Sc3Ga4 (space group Immm), (112) surface by r²SCAN → γ_surf 1.19 J/m^2
WFeB (space group Pnma), (013) surface by r²SCAN → γ_surf 3.40 J/m^2
hexagonal intermetallic MnFeGa (21-30) (space group P63/mmc, #194) by r²SCAN → γ_surf 1.77 J/m^2
BaSnS3 (space group Pnma), (112) surface by r²SCAN+rVV10 → γ_surf 0.57 J/m^2